trimethyl(pyrrolidino)silane adsorbed on diamond(100)-(2×1), with one H on each dimer atom, molecular adsorbate, areal density 0.99 nm⁻² by r²SCAN+rVV10 -> minimum non-bonding H···H separation, adsorbate to surface 2.28 Å, largest change in carbon-nitrogen bond length on adsorption 0.012 Å
Al interstitial in a-MgSiO3, charge state +3, EF at midgap, averaged over the lowest-energy site of each cell by r²SCAN (remark: not checked against measurements; a learned potential made the glass) -> E_sol (ref. bulk Al) -2.38 eV, solution energy (atomic Al reference) -5.97 eV
CH3OH/Ru(10-11) by r²SCAN+rVV10//rev-vdW-DF2 (remark: the same calculation in rev-vdW-DF2 missed its lab check) -> ΔE_ads (negative for stable adsorption) -0.97 eV, energy of formation from CH4(g), H2O(g) and H2(g) 0.31 eV
TiO2 in the rutile structure with Sc on 2 of the Ti sites and Cl on 2 of the O sites in 8 formula units, lowest arrangement found, stress-free, space group Imma, the ideal rutile cell's axes a ≤ b by GGA-PBEsol (remark: the same calculation in r2SCAN+rVV10 missed its lab check; its symmetry isn't settled; undoped rutile TiO2 comes out much too soft) -> a-axis soft-mode frequency 13 cm-1, soft phonon frequency for polarization along b 13 cm-1, c-axis soft-mode frequency 41 cm-1, ratio of the soft-mode dielectric strength to the ionic permittivity along a 0.85, soft-mode fraction of the ionic dielectric constant along b 0.85, proportion of the ionic dielectric response along c arising from the soft phonon 0.25
cubic In2O3 (Ia-3) doped with 1.9×10²¹ cm⁻³ Ta (6.25% of the In sites), periodic neutral impurity centers of point group 2, first coordination shell of 6 O, pristine r2SCAN lattice vectors, non-SOC calculation by HSE06 on r²SCAN geometries (remark: not checked against measurements; another form is close in energy, and other methods may prefer it; one dopant per cell can't show mixed charge states) -> no. of mobile electrons per dopant atom 2
surface step Ir(CH2CHCH2)* + O* → Ir(CH2CCH2)* + OH* on the (211) face of iridium by RPBE//rev-vdW-DF2 -> activation energy relative to the separately adsorbed reactants 2.01 eV
gas-phase reaction Si(CF3)(NMe2)3 → Si(NMe2)3 + CF3 by ωB97M(2)//PBE0-D3(BJ) -> bond dissociation enthalpy at 298 K 396.0 kJ mol⁻¹
gaseous V(OMe)2⁻, triplet, anion of: dimethoxovanadium by PBE0-D3(BJ)//ωB97X-D3(BJ) -> change in electronic energy from triplet to quintet 0.26 eV
the gas-phase oxidative addition Ir(hfac)(CO) + NH3 → IrH(hfac)(NH2)(CO), hfac: hexafluoroacetylacetonate by r²SCAN-D4//ωB97X-D3(BJ) (remark: the same calculation in ωB97M-V missed its lab check on transition metals' reaction enthalpies; a species has a lower, rearranged form) -> ΔH_rxn at 298 K -153.4 kJ mol⁻¹
gas-phase dissociative electron attachment e⁻ + GeMeF → GeMe⁻ + F by ωB97M-V//ωB97X-D3(BJ) (remark: not checked against measurements) -> 0 K thermochemical limit for the reaction 4.74 eV
non-crystalline In–Ga–Zn oxide with [In]:[Ga]:[Zn] = 3:1:2, In atom (with a share of the trapped electrons; neighbours O at 2.16, 2.20, 2.30 and 2.37 Å; nearest metal In at 2.81 Å; 4.07 Å from the defect) at interstitial H (charge -1; as a hydroxyl; nearest metals In at 2.6 Å, In at 2.7 Å, In at 3.0 Å, In at 3.0 Å and In at 3.1 Å) by LAK ΔSCF on r²SCAN geometries (remark: not checked against measurements; a learned potential made the glass; the structure isn't a minimum in HSE06; it may ionize in a larger cell; metals trap two of the electrons, and in HSE06 such forms are almost never as stable as charge +1; includes a lasting rearrangement of the glass; without the cell's charged background, about 0.2 eV higher per unit of positive charge) -> EB(In 3d) − ⟨EB(In 3d, defect-free film)⟩ -0.49 eV
MoI2/Mo5Si3(110) (Si-terminated) by optB88-vdW//rev-vdW-DF2 (remark: the same calculation in rev-vdW-DF2 missed its lab check) -> formation energy referenced to solid Mo and gas-phase HI and H2 -3.55 eV
bilayer of H-WSTe (S-W-Te from the bottom) on WSe2 in AbA BcB stacking, site order bottom to top, uppercase = anion, coherently strained layers by optB86b-vdW (remark: not checked against measurements) -> valence band maximum with respect to the top-surface vacuum level -3.820 eV, E_CBM w.r.t. the vacuum above the top surface -3.211 eV
OH-covered monoclinic HfO2(-111) (2.3 terminal OH nm⁻², 2.3 bridging OH nm⁻²), band of the Hf-Cl stretch of Cl bonded to Hf (one mode per cell) at the reacting site before the step (O)2HfCl2* + H2O → (O)2HfCl(OH)* + HCl (earlier: HfCl4 binds at O-H and loses Cl as HCl, then the grafted group loses Cl as HCl to another O-H), lateral cell size 1.3 nm² by r²SCAN+rVV10 -> average length of the stretching bonds 2.345 Å, longitudinal Cartesian force constant between the bonded atoms 14.1 eV/Å², contribution of the assigned motion to the band 61 %
Al5Mo (R-3c, no. 167), J ∥ [-12-10] on (10-10), single crystal, Fuchs-Sondheimer-type diffuse surfaces with p = 0 by r²SCAN + a Boltzmann size-effect model (remark: not checked against measurements; its bulk resistivity comes from a calculation that missed its lab check) -> film resistivity ρ at t = 5 nm, T = 295 K 43.1 uOhm cm, film resistivity ρ at t = 10 nm, T = 295 K 31.9 uOhm cm, film resistivity ρ at t = 20 nm, T = 295 K 26.0 uOhm cm
gaseous SiOCl⁻, singlet, anion of: chlorooxosilicon by ωB97X-D3(BJ) -> harmonic frequency 1 of 3 (lowest to highest) 221 cm-1, harmonic frequency 2 of 3 (lowest to highest) 345 cm-1, harmonic frequency 3 of 3 (lowest to highest) 1164 cm-1
gas-phase dissociative electron attachment e⁻ + MoCl4(NEtMe) → MoCl3(NEtMe) + Cl⁻ by ωB97M-V//ωB97X-D3(BJ) (remark: not checked against measurements) -> 0 K thermochemical limit for the reaction -1.38 eV
pristine TiN(100), reaction [C5H7O2]* + Ru(dmbd)(CO)3 → [C5H7O2]Ru(dmbd)(CO)2* + CO (Ru(dmbd)(CO)3 = tricarbonyl(2,3-dimethylbutadiene)ruthenium) at a full inhibitor layer of acetylacetone (enol) (bound by Hacac → C5H7O2* + ½ H2; 3.4 per nm²), lateral cell area 1.78 nm², under 10 Pa of gas by transition-state theory on rev-vdW-DF2//r²SCAN+rVV10 (remark: not checked against measurements; from a constrained structure, not a true saddle; its electronic state is in doubt; with estimated vibrations) -> decadic logarithm of the rate coefficient in s⁻¹ for reaction out of the adsorbed state at 250 °C -42.2
the aqueous cleavage of the Si-Ge bond of SiH(GeH3)2-GeH3 (a cluster model of SiGe) by OH⁻, 3 further explicit waters, etchant at 1 mol/L, associative path by ωB97M-V/SMD//B3LYP-D4 (remark: this method missed its lab check; no saddle was found, so a constrained structure stands in for it) -> ΔE_elec of the Si–Ge bond-breaking transition state TS2 vs. separated reactants -19.6 kJ mol⁻¹
amorphous SiO2 with 4.1 OH groups/nm², C atom (in a molecule with no bond to the surface; bonded to 2 O and C) of intact adsorbed tBuCOOH, adsorbate coverage of 0.69 per nm² by r²SCAN ΔSCF on r²SCAN+rVV10 geometries (remark: its lab check passed, but had no case like this; one small patch, and a learned potential made the glass; the surface is metastable, as it has a lower form; less sure, as electrons probably drifted into a level that the hole pulls down) -> C 1s binding energy (referenced to the vacuum level of the adsorbate-free surface, calibrated to one measured line) 294.71 eV
AlCpI2 adsorbed on Al/Sc-terminated Al3Sc(111) by RPBE//rev-vdW-DF2 (remark: the same calculation in rev-vdW-DF2 missed its lab check) -> ΔE_ads (negative for stable adsorption) -0.89 eV, formation energy referenced to solid Al and gas-phase CH4, HI and H2 3.73 eV
clean (010) face of orthorhombic NiSi (Pnma, shortest axis b), Si atom (in C6H18N3Si; bonded to 3 N, and to Si of the surface) of reacted SiH(NMe2)3 (split into C6H18N3Si (on Si) and H (on Ni)), adsorbate coverage of 0.89 per nm² by r²SCAN ΔSCF on r²SCAN+rVV10 geometries (remark: not checked against measurements; the thin slab distorts; the surface is metastable, as it has a lower form; other products may be lower) -> core-level Si 2p3/2 binding-energy shift (relative to Si bonded to H and 3 N in gaseous SiH(NMe2)3, after adding the adsorbate-free surface's work function) 0.03 eV, initial-state part of the Si 2p3/2 shift (relative to Si bonded to H and 3 N in gaseous SiH(NMe2)3, after adding the adsorbate-free surface's work function) 2.54 eV, final-state (screening) part of the Si 2p3/2 shift (relative to Si bonded to H and 3 N in gaseous SiH(NMe2)3, after adding the adsorbate-free surface's work function) -2.51 eV
fluorine-terminated m-ZrO2(-111) with a F surface density of 18.0 nm⁻², ligand transfer F* + AlCl3 → Cl* + AlFCl2, which hands Cl to a top Zr atom (originally bonded to 5 F and 3 O), lateral cell area of 1.33 nm² by ωB97M-V//r²SCAN+rVV10 (remark: r2SCAN+rVV10 missed its lab check on barriers; a higher saddle may lie on the way; the starting site has a lower form; the surface is metastable, as it has a lower form) -> intrinsic barrier from the adsorbed state 0.72 eV, saddle-point energy relative to the separated reactants -0.84 eV, reverse barrier height referenced to the adsorbed products 0.00 eV, maximum energy climb along the path through desorption, from any state to a later one 1.73 eV
amorphous InGaZnO4 (cooled at 3 K/ps), Ga atom (bonded to 4 O; 3.87 Å from the defect) (the higher in coupling of 2 such) at an O vacancy holding one H (charge +1; as H on metal; the missing O was bonded to 2 In and 1 Zn; nearest metals Zn at 1.8 Å, In at 2.1 Å, In at 2.1 Å, Ga at 3.3 Å and Zn at 3.5 Å) by r²SCAN (remark: such values missed their lab check; a learned potential made the glass) -> ⁷¹Ga NMR quadrupolar coupling parameter C_Q -9.7 MHz, asymmetry parameter of the nuclear quadrupole interaction 0.87